Calculated properties

With r²SCAN, we obtain for P on Si's site next to a vacancy of Si in HfSiO4 [I41/amd] (charge -3, atom: Si with 6 O at 1.79 to 1.81 Å, part of the defect) a Bader charge of Si (ground state) of 3.23 e and a change in the Bader charge of Si (from the perfect crystal) of 0.04 e. With HSE06 on r2SCAN geometries, we obtain for a Ga atom (bonded to 5 O at 1.82 to 2.06 Å) in gallium zinc oxide (amorphous, 5 Ga per 1 Zn) (defect-free, quenched sample 8) (remark: such values missed their lab check; a learned potential made the glass) a quadrupole coupling C_Q of ⁷¹Ga of 15.1 MHz. With rev-vdW-DF2, we obtain for the reaction MoH(Cp)* → MoH* + (Cp)* on Si-terminated Mo5Si3(110) (remark: this method missed its lab check; the saddle has no imaginary mode on a rigid slab) an activation barrier from the adsorbed reactant of 2.75 eV. With r2SCAN-D4//ωB97X-D3(BJ), we obtain for the metathesis reaction TiBr4 + TiCl4 → TiBr3Cl + TiBrCl3 in the gas phase (remark: not checked against measurements) a transition-state enthalpy at 298 K (relative to the separated reactants, singlet path, step 2 of 2) of 18.3 kJ/mol. With r²SCAN, we obtain for an added Ca atom in a-Zr2Al2O7 (charge +2, mean over cells) (remark: a learned potential made the glass) a Bader charge of Ca (at the start of migration) of 1.58 e, a net spin moment (at the start of migration) of 0.0 μB, a distance from Ca to its nearest atom (at the start of migration) of 2.20 Å and a strain energy of the glass (at the start of migration) of 2.75 eV. With r2SCAN+rVV10, we obtain for substitutional lead on the arsenic site in As2Se3 [C2/m] (on the 4i site with 3 Se neighbours at a mean 2.47 Å) a Bader charge of the Pb atom (defect charge -1) of 0.89 e. Calculations on an O atom (bonded to 3 In; 2.87 Å from the defect) at an O vacancy (charge +2; the missing O was bonded to 3 In and 1 Ga; nearest metals In at 2.4 Å, In at 2.5 Å, Ga at 2.6 Å, In at 2.8 Å and Zn at 3.4 Å) in amorphous In-Ga-Zn oxide (In:Ga:Zn = 5:1:6) with LAK on r2SCAN geometries (remark: such values missed their lab check; a learned potential made the glass) yield a quadrupole coupling C_Q of ¹⁷O of -4.73 MHz. Calculations on a pair made of substitutional gallium on the aluminum site and an aluminum-site vacancy in corundum (Al2O3) (charge -1, spin 1, about C1 symmetry, nucleus: Al with 6 O at 1.83 to 1.96 Å, 1.87 Å from the atom with the most spin) with HSE (remark: the isotropic part lacks core polarization) yield a principal ²⁷Al hyperfine value (smallest in size) of -11.0 MHz, a principal ²⁷Al hyperfine value (middle in size) of -12.6 MHz and a principal ²⁷Al hyperfine value (largest in size) of -13.1 MHz. Calculations on Zn/F co-substituted rutile TiO2 (1 Ti-site Zn and 2 O-site F per 16 f.u.) (lowest arrangement found, stress-free, space group C2/m, the ideal rutile cell's axes a ≤ b) with r2SCAN+rVV10 (remark: not checked against measurements) yield a lattice constant a of 4.598 Å, a lattice constant b of 4.598 Å, a lattice constant c of 2.957 Å, a volume per formula unit of 31.25 Å³ and a largest deviation of a cell angle from 90° of 0.7 degrees. With r2SCAN+rVV10//rev-vdW-DF2, we obtain for IrF on N/Ir(111) at an N precoverage of 3.9 atoms/nm² (1.03 nm² cell) (remark: the same calculation in rev-vdW-DF2 missed its lab check on clean surfaces) a formation energy (against Ir(s), HF(g) and H2(g)) of 1.36 eV and a change in adsorption energy from the clean surface (positive if weaker) of 0.71 eV. With RPBE-D3(0) on r2SCAN+rVV10 geometries, we obtain for one Si atom on free-standing single-layer 1H-MoS2 with an opposite-face S divacancy of minimal separation (remark: barely checked against measurements) a binding energy (at its deepest site, against the free atom, positive if bound) of 3.90 eV. With GGA-PBEsol, we obtain for the solute element W at the (0001)-oriented free surface of Ru [P63/mmc] (unreconstructed, with the A step (close-packed, with a square microfacet), on the vicinal (01-19) surface with terraces 10.5 Å wide on average, between A and B steps in turn, one W per 8.1 Å of step, with W attached to the step as an adatom) (remark: converged only to about 0.04 eV) a change in the work function from the clean surface's of -0.09 eV. With r2SCAN-D4/SMD//B3LYP-D4, we obtain for the aqueous cleavage of the Sn-O bond of Sn(OH)3-OSn(OH)3 (a cluster model of SnO2) by H3PO4 (1 further explicit water, etchant at 1 mol/L, a path on which the metal first binds the new group) (remark: this method missed its lab check; in ωB97M-V/SMD it lies below a neighboring minimum, so is no barrier from that side; includes the metal's uptake of water; the metal may hold too few waters; forms with a further bridge, which can be much lower, were left out) a Gibbs energy of the first transition state relative to the separated reactants (Sn-O forms, 25 °C) of -41.8 kJ/mol and a Gibbs energy of the third transition state relative to the separated reactants (Sn-O breaks, 25 °C) of -38.7 kJ/mol. With HSE, we obtain for V_Si near the polar-face nitrided SiO2–4H-SiC interface (6.4 Å into the 4H-SiC from interface 2, the C face, (000-1), of 4H-SiC against nitrided SiO2, at a site bonded to 4 C) (remark: one site in one model; a metastable level; the defect moves or rebonds away from this site; this method missed its lab check) a transition level above valence band of 4H-SiC (+1/-1) of 2.03 eV. Calculations on diamond (Fd-3m) with Sb_C defects at a concentration of 5.5×10²¹ cm⁻³ (site fraction 3.12%) (periodic array of neutral dopants, at the undoped r2SCAN lattice, no spin-orbit coupling) with TASK on r2SCAN geometries (remark: the same calculation in HSE06 missed its lab check; the Fermi level is uncertain) yield a Fermi level above the valence band edge of 4.343 eV. Calculations on the cleavage of the Si–O bond by H3PO4 in water for the Si(OSiH3)(OH)2-OSiH3 cluster model of SiO2 (4 further explicit waters, etchant at 1 mol/L, associative path) with ωB97M-V/SMD//B3LYP-D4 (remark: this method missed its lab check) yield a Gibbs energy barrier at 25 °C (largest rise from the reactants or any minimum reached first) of 67.8 kJ/mol, a log10 of the Eyring rate per bond in s⁻¹ (25 °C, 1 mol/L of etchant) of 0.9 and a log10 of the second-order Eyring rate constant per bond in L mol⁻¹ s⁻¹ (25 °C, dilute limit) of 0.9. Calculations on substitutional technetium on the zirconium site in monoclinic ZrO2 [P21/c] (net spin 2 μB at charge +1 and 3 μB at charge 0) with r²SCAN yield a mass-weighted displacement ΔQ between the charge states (+1/0) of 3.33 amu^½ Å and a largest displacement of an atom between the charge states (+1/0) of 0.37 Å. Calculations on the reactant complex of the gas-phase abstraction Ru(cymene)(chd) + OH → Ru(cyclo[CH2CHCHCHCHCH])(cymene) + H2O (doublet; chd: 1,3-cyclohexadiene, cymene: p-cymene) with ωB97X-D3(BJ) yield an entropy at 298 K and 1 bar relative to the separated reactants of -137.6 J/(mol K), a Ru-O distance (additional bond between the two reactants) of 1.95 Å, a Ru-O Mayer bond order (additional bond between the two reactants) of 0.88, a total Hirshfeld charge on the first reactant's atoms of 0.31 e and a net spin population on the first reactant's atoms of 0.85. With r²SCAN, we obtain for an In atom (with a share of the trapped electrons; neighbours O at 2.14, 2.14, 2.22 and 2.52 Å; nearest metal Zn at 2.61 Å; 2.33 Å from the defect) at an O vacancy holding one H (charge -1; as H on metal; the missing O was bonded to 3 In; nearest metals In at 2.1 Å, In at 2.2 Å, In at 2.3 Å, Zn at 3.1 Å and Zn at 3.2 Å) in indium zinc oxide (amorphous, 1 In per 1 Zn) (remark: a learned potential made the glass; it may ionize in a larger cell; metals trap two of the electrons, and in HSE06 such forms are almost never as stable as charge +1) a gain of s electrons in the atom's sphere (relative to the same atom without the defect) of 0.18. With GGA-PBEsol, we obtain for the band of the Si-Si stretch of SiH3 bonded to Si (mixed with the Ge-Si stretch of SiH2 bonded to Ge and Si; one mode per cell) at the reacting site after the step Si2H6(g) → Si2H5* + H* (at two bonded surface atoms (bare Si and bare Ge)) on otherwise H-passivated (110) surface of Si (1.3 nm² cell) (remark: not checked against measurements; the product may have lower forms) an infrared intensity (per cell, field normal to the surface) of 2.5 km/mol. With a mean-field microkinetic model on optB88-vdW//rev-vdW-DF2 (worse than guessing on published processes), we obtain for thermal ALD of CoSi2 on Co/Si-terminated CoSi2(110) from Co(CO)3(NO), then SiH3CH3 (doses: 10 Pa for 2 s then 100 Pa for 10 s, with 5 s purges) (remark: this model missed its lab check; the model has no sink for the precursor's carbon, so any that stays limits growth; saturation is unsure, as dense layers rebuild the surface; no growth of CoSi2, with solid C favoured; that may be false, as this functional puts deposition too far uphill) a net Co growth per cycle (200 °C) of 0.00 atoms/nm² and a net Si growth per cycle (200 °C) of 0.00 atoms/nm². With GGA-PBEsol, we obtain for wurtzite AlN with Zn on 16.7% of the cation sites and Si on 16.7% of the cation sites ((0001) film at -1% biaxial strain, one quasi-random Al32Zn8Si8N48 cell, uniform polarization reversal through the layered hexagonal structure) (remark: not checked against measurements) a switching barrier of 536.1 meV per formula unit, an energy of the reversed state relative to the start, with the dopants left in place of 0.3 meV per formula unit and a spontaneous polarization (half the charge switched along c) of 142.0 μC/cm². Calculations on gaseous AsH2(CF3) (name: (trifluoromethyl)arsine) with binary-encounter-Bethe (BEB) theory on G0W0 levels//ωB97X-D3(BJ) (remark: not checked against measurements) yield a total electron-impact ionization cross section at 12 eV of 0.129 Å², a total electron-impact ionization cross section at 15 eV of 0.719 Å², a total electron-impact ionization cross section at 20 eV of 2.28 Å², a total electron-impact ionization cross section at 30 eV of 5.21 Å², a total electron-impact ionization cross section at 50 eV of 8.00 Å² and a total electron-impact ionization cross section at 70 eV of 8.94 Å². Calculations on Ni on C's site in C [Fd-3m] (charge -1, spin 3/2, about Td symmetry, nucleus: Ni with 4 C at 1.77 Å, part of the defect and with the most spin) with r2SCAN on HSE06 geometries (remark: transition-metal guests' couplings missed their lab check; much of the isotropic part may be the PAW potential's error; the orbital term is left out, and may be large) yield an isotropic ⁶¹Ni hyperfine coupling a of 31.3 MHz.